DFT results

Bi1 Cu1 S2 Se1 Sr1 in Cmcm was studied in WC, where its mean electron effective mass equals 0.30 m_e.